Co2S [Cmcm, orthorhombic]
functional: LDA
density of states within about 0.2 eV of the Fermi energy: 0.932 states/eV per atom

Ti3ZrNb2GeSi2 [Amm2]
functional: PBEsol
density of states within about 0.2 eV of the Fermi energy: 0.420 states/eV per atom

MnRh2SeO8 [P2/m]
functional: PBEsol+DMFT
largest lasting magnetic moment of any d shell in the paramagnetic regime: 2.884 μB
largest instantaneous d-electron local moment: 3.091 μB

K3Nb2S11 [C2/c, monoclinic]
functional: r2SCAN
remark: doubtful: it includes the strain energy of another functional's geometry
heat of formation: -1.01 eV/atom